Computed values

HSE06+D3 run on CuGaBr4 (P-42c, tetragonal) finished: theoretical band gap = 3.38 eV